RPA@r2SCAN run on Sc2TiO3 (P-3m1) finished: formation energy = -2.9 eV/atom
PET-OMat-S (machine-learned potential) run on TiCo2NiAl2 (Amm2) finished: lowest optical phonon at the zone centre (negative if imaginary) = 129.3 cm⁻¹